DFT results

We ran r2SCAN+rVV10 on a-Te68Ge32 (remark: a learned potential made the glass; this method failed its lab check; its conductivities tend to be low) and found that its Allen-Feldman thermal conductivity at 300 K is 0.138 W/(m·K) and its 300 K thermal diffusivity is 0.115 mm²/s.

When a-C (density 3.464 g/cm³) is calculated with r2SCAN+rVV10 (remark: a learned potential made the glass; the glass is under strong stress; this method failed its lab check; its conductivities tend to be low), the Allen-Feldman thermal conductivity at 300 K is 3.03 W/(m·K) and the 300 K thermal diffusivity is 1.57 mm²/s.